{"formula": "W (110), bare", "case": "reaction [C4H10O3P]H* + Hf(OtBu)4 → [C4H10O3P]Hf(OtBu)3* + tBuOH (Hf(OtBu)4 = tetrakis(tert-butoxo)hafnium) at a full inhibitor layer of butylphosphonic acid (bound by BuPO3H2 → PC4H10O3* + ½ H2; 5.4 per nm²), less one molecule per cell,, 10 Pa gas pressure, 1.48 nm² cell", "xc": "transition-state theory on rev-vdW-DF2//r2SCAN+rVV10", "remark": "not checked against measurements; a product has no bond to the surface, and might desorb; the reference layer relaxed to a lower form; with estimated vibrations", "activation energy from the local Arrhenius slope for gaseous product desorption at 250 °C [eV]": 0.80, "common logarithm of k_des in s⁻¹ for the volatile product at 250 °C": 8.7}
{"formula": "tetragonal ZrNi2Si2", "sg": "I4/mmm, no. 139", "xc": "r2SCAN + SOC + Boltzmann transport", "remark": "the same calculation in r2SCAN missed its lab check", "electron mean free path λ along a at 295 K, from the ρλ product and the phonon-limited resistivity [nm]": 7.35, "electron mean free path in the c direction at 295 K, as the ρλ product over the electron-phonon resistivity [nm]": 8.38, "λe along a (current-weighted, T = 295 K) [nm]": 8.36, "current-weighted average electronic mean free path in the c direction at 295 K [nm]": 9.24}